Simulation summary

La$_{3}$Sb$_{5}$O$_{12}$ (I-43m) / r2SCAN / density-of-states mass of conduction electrons 11 m0 / conduction band effective density of states N$_{c}$ at 300 K 9.4e+20 cm⁻³ / energy separation to the next conduction band 0.00 eV / effective mass of a hole (m*$_{h}$) 5.5 m0 / m$_{dh}$* 10 m0 / 300 K effective density of valence-band states N$_{V}$ 8.5e+20 cm⁻³
BaHoFe2O5 (Pmma) / r2SCAN+U / valence-band separation E$_{v1}$ − E$_{v2}$ within the VBM spin channel 0.00 eV
Mg$_{3}$ZnSn$_{3}$ (Cmmm) / r2SCAN / optical absorption per unit volume of a small spherical particle in water between 400 and 700 nm 14 μm²/μm³ / optical absorption per unit volume of a small spherical particle in water between 700 and 1350 nm 2.0 μm²/μm³
ScCuBeP$_{2}$ (P3m1) / r2SCAN / ⟨V$_{Bader}$⟩(Sc) 10.5 Å3 / ⟨V$_{Bader}$⟩(Cu) 12.5 Å3 / ⟨V$_{Bader}$⟩(Be) 2.4 Å3 / ⟨V$_{Bader}$⟩(P) 24.6 Å3
Ba2PdAl3 (P63/mmc) / r2SCAN / reflectance (λ = 450 nm) 56 % / reflectance (λ = 550 nm) 48 % / reflectance (λ = 633 nm) 48 % / reflectance (λ = 650 nm) 48 %
Sr2PdCuAl4 (Amm2) / r2SCAN / mean Bader charge on strontium atoms 1.32 e / mean Bader charge on palladium atoms -3.03 e / mean Bader charge on copper atoms -2.29 e / mean Bader charge on aluminum atoms 0.67 e
PmAlH$_{6}$ (R-3m) / r2SCAN / density-of-states mass of conduction electrons 0.38 m0 / conduction band effective density of states N$_{c}$ at 300 K 5.9e+18 cm⁻³ / energy separation to the next conduction band 1.34 eV / effective mass of a hole (m*$_{h}$) 0.88 m0 / m$_{dh}$* 2.8 m0 / 300 K effective density of valence-band states N$_{V}$ 1.2e+20 cm⁻³
BaRh2Zn5 (Immm) / r2SCAN / g(E$_{F}$) 0.42 per eV per atom
Hf$_{2}$Mn$_{3}$Ge (R-3m) / r2SCAN / real dielectric function ε$_{1}$(633 nm) -1.2 / absorptive part ε$_{2}$ of the complex permittivity for 633 nm light 22
ScAg$_{2}$Al (P6$_{3}$/mmc) / r2SCAN / 3d orbital population per Sc atom (occupied states) 1.8 / normalized first moment of the occupied Sc 3d projected density of states about E$_{F}$ -1.93 eV / 4d orbital population per Ag atom (occupied states) 9.7 / normalized first moment of the occupied Ag 4d projected density of states about E$_{F}$ -5.65 eV / 3p orbital population per Al atom (occupied states) 2.7 / normalized first moment of the occupied Al 3p projected density of states about E$_{F}$ -2.77 eV
SrAgGa$_{4}$ (Cmcm) / r2SCAN / cell volume per atom 20.6 A^3/atom
Ni$_{3}$Rh$_{7}$ (P-1) / r2SCAN / calculated band gap E$_{g}$ 0.00 eV